Computed values

With r2SCAN+rVV10, we obtain for NaSnBr3 (P63) a static relative permittivity of 17.6.

Calculations on silicon(IV) oxide (#87) with r2SCAN+rVV10 yield a static relative permittivity of 3.8. Measurements on SiO2 (phase not stated) find a static permittivity of 3.9.

Calculations on RbBi2Br7 (#2) with r2SCAN+rVV10 yield a static relative permittivity of 12.7.

With r2SCAN+rVV10, we obtain for Cs6PtTe2 (#189) a static relative permittivity of 9.2.

With r2SCAN+rVV10, we obtain for Na3AuSe2 (#167) a static relative permittivity of 7.6.

Calculations on Na4HgSb2 (#166) with r2SCAN+rVV10 yield a static relative permittivity of 9.6.

With r2SCAN, we obtain for K2NiF4-type dicalcium germanate a static relative permittivity of 20.8.

Calculations on LiLaO(OH)2 (#11) with HSE06 yield a static relative permittivity of 7.2.

Calculations on ScHO (R-3m) with r2SCAN yield a static relative permittivity of 20.9.

With r2SCAN+rVV10, we obtain for Be2AlF7 (P21) a static relative permittivity of 3.6.

With r2SCAN, we obtain for K2AuNbO4 (#38) a static relative permittivity of 27.6.

Calculations on magnesium fluosilicate (#148) with r2SCAN+rVV10 yield a static relative permittivity of 4.4.